{"formula": "Si0.5Ge0.5/amorphous Ti0.50(Si,Ge)0.50 interface (sample 7) with P in place of Si at site 1 of layer 4 (neighboring atoms: 3 Ge and 1 Si)", "xc": "r²SCAN", "dopant-induced volume change ΔV [Å3]": -0.114, "energy left over after taking out the dopant atom [eV]": 0.00079, "magnitude of the residual volume change after removing the dopant [Å3]": 0.019}
{"formula": "antimony jump along Si(1+)-Si(1+)-O in model A of the SiO2/Si(110) interface (entry 29: Si-Si distance 2.38 Å, Si-O-Si angle 143°) with an applied strain of -1.2%", "xc": "HSE", "final-state energy relative to the initial state of the hop [eV]": -0.160}
{"formula": "As_Si at the a-Zr0.50Si0.50/Si contact (sample 2, plane 2, site 2, neighbours: 1 Zr, 4 Si)", "xc": "HSE06 with spin–orbit coupling", "segregation energy relative to the bulk [eV]": -0.8, "ΔSBH for electrons [eV]": -0.164}
{"formula": "a Σ3 twist (110) grain boundary in Cu", "xc": "r2SCAN (our DFT code, on a learned potential's structure, mesh ang: 28, transmission mesh ang: 130)", "GB resistance-area product (RA) [fΩ m²]": 0.122}
{"formula": "atomic oxygen on the Ir monolayer supported on Ru/Rh(111) at a strain of +2%", "xc": "BEEF-vdW (Quantum ESPRESSO, free layers: 2, k points: 12, layers: 4)", "E_ads(O) at 1/4 ML [eV]": -1.49, "ΔWF at 1/4 ML coverage [eV]": 0.21}
{"formula": "(10-14) boundary between ruthenium grains with N inserted in cavity 1 and O in cavity 3", "xc": "r²SCAN", "excess volume [Å]": 0.557, "GB resistance-area product (RA) [fΩ m²]": 0.789}
{"formula": "O/Al(1 ML)/W(110)", "xc": "HSE06 (our DFT code)", "E_ads(O) at 1/4 ML [eV]": -4.86, "differential E_ad of O (θ from 1/4 to 1/2 ML) [eV]": -3.84, "ΔWF at 1/4 ML coverage [eV]": 0.12}
{"formula": "Ga hopping along Si²⁺-O-Si⁴⁺ at a thick Si(001)/SiO2 interface, model E (across 5: Si-O-Si 135°)", "xc": "HSE06 (CP2K, on relaxed structures, arrangements: 3, spin orbit: False)", "formation energy with respect to the atom in crystalline silicon [eV]": 1.44}
{"formula": "F diffusion via the O–Si⁴⁺–O path in amorphous SiO2 (q = -1, model E, site 31, ∠Si–O–Si = 120°, 120°)", "xc": "HSE", "formation energy relative to the equally charged host, with the atom's chemical potential taken in crystalline Si [eV]": -4.09, "final-state energy relative to the initial state of the hop [eV]": -0.280, "hopping barrier [eV]": 1.87}
{"formula": "arsenic impurity occupying germanium site 3 in plane 4, surrounded by 1 Ge and 3 Si, at an amorphous Ti0.50(Si,Ge)0.50 contact on Si0.5Ge0.5 (sample 2)", "xc": "r²SCAN", "dopant-induced volume change ΔV [Å3]": 3.38, "energy left over after taking out the dopant atom [eV]": 0.0046, "magnitude of the residual volume change after removing the dopant [Å3]": 1.2}
{"formula": "a (10-13) grain boundary in Ru with C in hole 1 and C in hole 2", "xc": "r²SCAN", "excess volume [Å]": 0.509, "GB resistance-area product (RA) [fΩ m²]": 0.766}
{"formula": "O_ads on Mo(110) (O2 dose 30 L, dosing temperature 200 K)", "xc": "the mean of r2SCAN and BEEF-vdW", "incremental adsorption energy per atom for the last O atoms [eV]": -3.22, "average O adsorption energy [eV]": -3.78}
{"formula": "As dopant occupying void site 1, surrounded by 3 Ti and 3 Si atoms, in the film of amorphous-Ti0.62Si0.38-on-Si contact sample 2", "xc": "a tunnelling model on HSE06 with spin–orbit coupling", "log10(ρc [Ω·cm²])": -8.81}
{"formula": "Sn-doped a-Ti0.50Si0.50/Si contact (sample 11, dopant on Si site 1 in the film, coordination 6 Ti + 2 Si)", "xc": "r²SCAN", "dopant-induced volume change ΔV [Å3]": 4.79, "energy left over after taking out the dopant atom [eV]": 0.00075, "magnitude of the residual volume change after removing the dopant [Å3]": 0.041}
{"formula": "P-doped a-Ni0.50Si0.50/Si contact (sample 3, dopant on Si site 1 in the film, coordination 1 Ni + 3 Si)", "xc": "r²SCAN", "dopant-induced volume change ΔV [Å3]": 0.730, "energy left over after taking out the dopant atom [eV]": 0.0013, "magnitude of the residual volume change after removing the dopant [Å3]": 0.34}
{"formula": "H3C-SiH3 bond activation by insertion of GeH(CH3)", "xc": "MP2 (Psi4, basis: jun-cc-pV(Q+d)Z)", "product energy relative to separated reactants [kJ/mol]": -155.29}
{"formula": "O/Pd(111) (ε = -1%)", "xc": "BEEF-vdW (Quantum ESPRESSO, free layers: 2, k points: 12, layers: 4)", "E_ads(O) at 1/4 ML [eV]": -1.14}
{"formula": "S hop at Si(110)/SiO2 (interface model A, path Si¹⁺-O-Si⁴⁺, across #28, Si-O-Si = 150°)", "xc": "HSE", "hopping barrier [eV]": 1.87}
{"formula": "Li migration in the +1 charge state along O-Si⁴⁺-O at the Si(001)/SiO2 interface under +1.0% strain (model B, around site 30, Si-O-Si angles 153° and 157°)", "xc": "HSE", "formation energy relative to the equally charged host, with the atom's chemical potential taken in crystalline Si [eV]": -2.54, "final-state energy relative to the initial state of the hop [eV]": -0.170, "hopping barrier [eV]": 0.34}
{"formula": "O/Zn(1 ML)/Ru(0001)", "xc": "BEEF-vdW (VASP, free layers: 3, k points: 12, layers: 6)", "E_ads(O) at 1/4 ML [eV]": -1.82, "surface-normal vibrational wavenumber of O at 1/4 ML [cm⁻¹]": 407}
{"formula": "a Σ13(134) grain boundary in W with H in hole 2", "xc": "HSE06 (our DFT code, on a learned potential's structure, mesh ang: 24)", "E_seg per defect [eV]": -0.9, "grain boundary energy per unit area [J m-2]": 2.16}
{"formula": "oxygen on a monolayer of Cu on Cu on Ni(111) at +6% strain", "xc": "RPA (VASP)", "oxygen adsorption energy for the coverage step from 1/2 to 1 ML [eV]": 0.91}
{"formula": "atomic oxygen on the Ru monolayer supported on Pt/Pd(111) at a strain of +0.8%", "xc": "the mean of r2SCAN and BEEF-vdW", "E_ads(O) at 1/4 ML [eV]": -3.19, "differential E_ad of O (θ from 1/4 to 1/2 ML) [eV]": -2.65, "oxygen adsorption energy for the coverage step from 1/2 to 1 ML [eV]": -2.32, "energy change on swapping the surface and subsurface layers under oxygen [eV per atom]": 0.59}
{"formula": "atomic oxygen on the Ru monolayer supported on Os/Pd(111) at a strain of +4%", "xc": "PET-MAD (a learned potential)", "E_ads(O) at 1/4 ML [eV]": -3.81, "differential E_ad of O (θ from 1/4 to 1/2 ML) [eV]": -3.39, "oxygen adsorption energy for the coverage step from 1/2 to 1 ML [eV]": -2.68, "surface-normal vibrational wavenumber of O at 1/4 ML [cm⁻¹]": 452}